First-principles data

When the (101) surface of Fe3Co (I4/mmm) (ending in half a plane of Fe over Fe, Fe and Co) is calculated with r2SCAN, the E_vac − EF is 4.06 eV. When the (100) surface of B-V2O5 (C2/c) (ending in O over V) is calculated with r2SCAN, the surface energy γ is 0.35 J m-2. When the F_O–Sr_Hf pair in ordered Hf0.5Zr0.5O2 (Pc, no. 7) (an ordered alloy) is calculated with HSE06 (remark: the host may rearrange around F_O–Sr_Hf(+1)), the complex binding energy for F_O[+] + Sr_Hf[0] → (F_O–Sr_Hf)[+] (isolated defects minus complex) is 0.51 eV. We ran r2SCAN on a (110)-oriented O6SrTa2 surface (C2/m, no. 12) (O termination above O and Ta, from the bulk band edges) and found that its electron affinity χ is 2.51 eV. When a (10-10)-oriented Nb4S8Ti surface (P63/mmc, no. 194) (half a plane of Nb termination above 2 S, 2 S, TiNb2, 2 S, 2 S, 2 Nb and 2 S) is calculated with r2SCAN, the E_vac − EF is 3.84 eV. When a vanadium-for-Ga substitution in BaFGaO4Sr2 (I4/mcm, no. 140) (in the growth that favours it most) is calculated with r²SCAN with HSE06 band edges (remark: further charges may be stable), the defect formation enthalpy with the Fermi energy at midgap is -0.22 eV. When a (010)-oriented ordered Hf1.5Ti0.5N surface (Amm2, no. 38) (Hf termination above HfTiN2) is calculated with r2SCAN, the half the trace of the surface stress tensor (tensile positive) is 2.2 N/m. When a (101)-oriented Al2GaN3 surface (Cm, no. 8) (Ga2AlN3 termination above Al3N3, from the bulk band edges) is calculated with HSE06, the electron affinity χ is 1.89 eV. When a (111)-oriented Cu3Au-type HfRh3 surface (HfRh3 termination above HfRh3) is calculated with r2SCAN, the out-of-plane displacement of outer rhodium atoms (positive away from the slab centre) is -0.05 angstrom and the out-of-plane displacement of outer hafnium atoms (positive away from the slab centre) is -0.11 angstrom. We ran HSE06 on Al_Zn in O3Sr2Zn (Pnma, no. 62) and found that its (+/0) donor level above the valence band is 4.27 eV and its (+/0) donor level below the conduction band is 0.03 eV. We ran r²SCAN+rVV10 with HSE06 band edges on V_Nb in sulvanite Cu3NbTe4 (P-43m, no. 215) (remark: further charges may be stable) and found that its number of unpaired electrons (q = +1) is 0.00, its number of unpaired electrons (q = 0) is 1, its number of unpaired electrons (q = -1) is 2 and its number of unpaired electrons (q = -2) is 3. We ran HSE06 on K on Ba's site in Ba4Zr3O10 (I4/mmm) (site 4e at 0 0 0.3) and found that its (+/−) transition level above the valence band is 0.65 eV and its (+/−) transition level below the conduction band is 4.04 eV. We ran r2SCAN on a (110)-oriented ordered In0.25Ga1.75O3 surface (P-1, no. 2) (3 O termination above InGa3O5, from the bulk band edges) and found that its electron affinity χ is 4.27 eV. When a (001)-oriented ordered ZnTe0.2Se0.8 surface (I-4m2, no. 119) (half a plane of Zn termination above Se, Zn, Se, Zn, Se, Zn and Te, from the bulk band edges) is calculated with r2SCAN, the ionization potential is 5.38 eV. When 1T-PtS2 (P-3m1, no. 164) is calculated with r²SCAN+rVV10, the hull distance is 0.0 meV/atom, the atomization energy per atom is 4.54 eV atom⁻¹, the mass density is 7.68 g/cm3 and the ΔEf with SOC is -0.447 eV atom⁻¹. Measurements on PtS2 (P-3m1) find a cohesive energy of 4.25 eV per atom (heats of formation), a density of 7.85 g/cm³ (hexagonal, 298 K) and a formation enthalpy of -108.8 kJ/mol. When the (100) surface of Sc5CP2 (Pbam) (ending in Sc over Sc and P) is calculated with r2SCAN, the E_vac − EF is 3.32 eV. We ran r2SCAN on the Ca_Al–Sc_Al pair in wurtzite AlN and found that its complex binding energy for Ca_Al[+] + Sc_Al[0] → (Ca_Al–Sc_Al)[+] (isolated defects minus complex) is -0.04 eV, its complex binding energy for Ca_Al[0] + Sc_Al[0] → (Ca_Al–Sc_Al)[0] (isolated defects minus complex) is -0.02 eV and its complex binding energy for Ca_Al[−] + Sc_Al[0] → (Ca_Al–Sc_Al)[−] (isolated defects minus complex) is 0.00 eV. When V_O in double perovskite Ba2O6SbSc is calculated with HSE06 (remark: further charges may be stable), the (2+/0) transition level above the valence band is 2.42 eV and the (2+/0) transition level below the conduction band is 2.93 eV. We ran r2SCAN on the C_O–Li_i pair in monoclinic HfO2 (P21/c, no. 14) and found that its (+/0) donor level above the valence band is 1.70 eV and its (0/−) acceptor level above the valence band is 2.13 eV. When V_Mg in Cd2MgSSe2 (Cmc21, no. 36) is calculated with r²SCAN+rVV10 with HSE06 band edges, the number of unpaired electrons (q = +2) is 0.00, the number of unpaired electrons (q = 0) is 0.00, the number of unpaired electrons (q = -1) is 1 and the number of unpaired electrons (q = -2) is 0.00. We ran r²SCAN with HSE06 band edges on F_O in Ga2O4Sr (P21/c, no. 14) (site 4e at 0.19 0.72 0.42, in the growth that favours it most) and found that its energy of formation for net charge +1 with the electron chemical potential at the VBM is -2.18 eV, its energy of formation for net charge 0 with the electron chemical potential at the VBM is 1.56 eV and its energy of formation for net charge -1 with the electron chemical potential at the VBM is 5.89 eV. We ran r²SCAN+rVV10 with HSE06 band edges on V_Al in AlCdSSb (R3m, no. 160) (in the growth that favours it most) (remark: further charges may be stable) and found that its defect formation enthalpy with the Fermi energy at midgap is 2.69 eV. We ran r2SCAN on a dilute P solute in η2-CuAl (C2/m) (remark: it replaces Al; with a chemical potential of -0.26 eV for the replaced atom) and found that its dissolution energy from the elemental solute is 0.88 eV. We ran r²SCAN+rVV10 with HSE06 band edges on V_S in Cd2HgS3 (Cc, no. 9) (site 4a at 0.37 0.42 0.12) (remark: further charges may be stable) and found that its (2+/0) transition level above the valence band is 0.83 eV and its (2+/0) transition level below the conduction band is 0.69 eV.